DFT results

DFT (r2SCAN) run on LiIrTe₂ (lithium iridium telluride) [P3̄m1, #164] finished: total magnetic moment per atom = 0.00 μB per atom
DFT (PBEsol) run on ZnRh₂Se₄ (zinc rhodium selenide) [Fd3̄m, #227] finished: total magnetic moment per atom = 0.00 μB per atom
r²SCAN+rVV10 run on wurtzite ZnSe [P63mc] finished: total magnetic moment per atom = 0.00 μB per atom
DFT (r2SCAN) run on Ca₃SbN [Pm3̄m, #221] finished: total magnetic moment per atom = 0.00 μB per atom
DFT (PBEsol) run on ZrGeTe [P4/nmm] finished: total magnetic moment per atom = 0.00 μB per atom
DFT (r2SCAN) run on Sr₂CaTeO₆ [C2/m, #12] finished: total magnetic moment per atom = 0.00 μB per atom
DFT (r2SCAN) run on Pd₈P (palladium phosphide) [Cmmm, #65] finished: total magnetic moment per atom = 0.00 μB per atom
r²SCAN+rVV10 run on AuIn [Cmcm] finished: total magnetic moment per atom = 0.00 μB per atom
DFT (r2SCAN) run on TaSiSe [P4/nmm, #129] finished: total magnetic moment per atom = 0.00 μB per atom
DFT (r2SCAN) run on Li₂GeO₃ [Cmc2₁, #36] finished: total magnetic moment per atom = 0.00 μB per atom
DFT (r2SCAN) run on ThInPo [Pnma, #62] finished: total magnetic moment per atom = 0.00 μB per atom
DFT (PBEsol) run on intermetallic ZrCuSn₂ [P4/nmm, #129] finished: total magnetic moment per atom = 0.00 μB per atom
r²SCAN+rVV10 run on SnCl2F2 [I4/mmm] finished: total magnetic moment per atom = 0.00 μB per atom
r²SCAN+rVV10 run on TlScS2 [P-3m1] finished: total magnetic moment per atom = 0.00 μB per atom
r²SCAN+D4 run on GaAlS₃ (gallium aluminum sulfide) [P3̄m1, #164] finished: total magnetic moment per atom = 0.00 μB per atom
DFT (PBE) run on CaNi₂As₂ (calcium nickel arsenide) [I4/mmm, #139] finished: total magnetic moment per atom = 0.00 μB per atom
DFT (r2SCAN) run on NaSr3NbO6 [R-3c] finished: total magnetic moment per atom = 0.00 μB per atom
DFT (r2SCAN) run on Y₂ScO₃Cl₃ [C2/m, #12] finished: total magnetic moment per atom = 0.00 μB per atom
DFT (PBEsol) run on Mg₄Rh₇P₆ (magnesium rhodium phosphide) [Im3̄m, #229] finished: total magnetic moment per atom = 0.00 μB per atom
DFT (r2SCAN) run on Rb₂Al₂As₂O₇ [R3̄m, #166] finished: total magnetic moment per atom = 0.00 μB per atom
BEEF-vdW run on Li4Mg3O5 [R-3m] finished: total magnetic moment per atom = 0.00 μB per atom
DFT (r2SCAN) run on Be2(PO4)I [R-3] finished: total magnetic moment per atom = 0.00 μB per atom
DFT (r2SCAN) run on intermetallic MgIrPt₂ [P4/mmm, #123] finished: total magnetic moment per atom = 0.00 μB per atom
DFT (PBE) run on BaSi (barium silicide) [Pnma, #62] finished: total magnetic moment per atom = 0.00 μB per atom
DFT (r2SCAN) run on intermetallic Ir₃Pt [Pm3̄m, #221] finished: total magnetic moment per atom = 0.00 μB per atom
DFT (r2SCAN) run on Rb₂Li₃InS₄ (rubidium lithium indium sulfide) [P4₂/nnm, #134] finished: total magnetic moment per atom = 0.00 μB per atom
DFT (r2SCAN) run on Rb₂Sn₂O₃ (rubidium tin oxide) [Pmma, #51] finished: total magnetic moment per atom = 0.00 μB per atom
r²SCAN+rVV10 run on sulvanite-type Cu₃VTe₄ finished: total magnetic moment per atom = 0.00 μB per atom
DFT (r2SCAN) run on intermetallic Ac₂RuIn [Pmmn, #59] finished: total magnetic moment per atom = 0.00 μB per atom
DFT (PBE) run on ThIrSi (thorium iridium silicide) [P4/nmm, #129] finished: total magnetic moment per atom = 0.00 μB per atom
DFT (r2SCAN) run on Cs₂Li₃InO₄ (cesium lithium indium oxide) [Ibam, #72] finished: total magnetic moment per atom = 0.00 μB per atom
DFT (r2SCAN) run on CaCo2O4 [Pmmn] finished: total magnetic moment per atom = 0.00 μB per atom